{"formula": "VZrBr6", "sg": "P-31m, trigonal", "xc": "r2SCAN+D3(BJ)-ATM", "largest spin moment on one atom [μB]": 2.515}
{"formula": "FeAs2O", "sg": "Pmc2_1, orthorhombic", "case": "-2.4% uniaxial deformation along [100]", "xc": "HSE06+D3(BJ)", "largest spin moment on one atom [μB]": 3.504}
{"formula": "Fr2MnI2Cl4", "sg": "I4/mmm", "case": "-0.5% biaxial strain in the (001) plane", "xc": "optB88-vdW+U", "largest spin moment on one atom [μB]": 3.796}
{"formula": "CaMnSi2O6", "sg": "R-3", "case": "-3% uniaxial strain along [11-20], other dimensions held", "xc": "DFT-LDA", "largest spin moment on one atom [μB]": 4.532}
{"formula": "Ba2CuTeO6", "sg": "I4/mmm", "xc": "r2SCAN meta-GGA", "largest spin moment on one atom [μB]": 0.697}
{"formula": "CaMnCr4Se8", "sg": "F-43m", "xc": "HISS", "largest spin moment on one atom [μB]": 4.611}
{"formula": "FeScF6", "sg": "R-3", "case": "on the lattice of FeAuF6", "xc": "DFT-LDA", "largest spin moment on one atom [μB]": 4.138}
{"formula": "TaIrCoAl", "sg": "R3m", "xc": "HSE06 hybrid DFT", "largest spin moment on one atom [μB]": 1.841}